Computed values

| crystal | case | method | remark | static relative permittivity εr (lowest principal value) | intermediate principal value of the static permittivity tensor | highest principal value of the static permittivity tensor |
|---|---|---|---|---|---|---|
| rutile TiO₂/HfO₂ (110) superlattice | 1 and 3 cation planes in turn, stress-free, space group Pm, the ideal rutile cell's axes a ≤ b, single domain at 0 K and fixed strain | LDA | the same calculation in r2SCAN+rVV10 missed its lab check; the cell is polar, so this may be a frozen ferroelectric's response; undoped rutile TiO2 comes out much too soft | 28.8 | 31.3 | 45.1 |
| Hf-substituted perovskite BaTiO₃ (5 Hf on Ti sites per 8 formula units) | one quasi-random cell, stress-free, space group Amm2, pseudocubic axes a ≤ b ≤ c, single domain at 0 K and fixed strain | r2SCAN+rVV10 with PBEsol's Born charges and ε∞ | this method missed its lab check; the cell is polar, so this may be a frozen ferroelectric's response | 42.8 | 46.3 | 59.7 |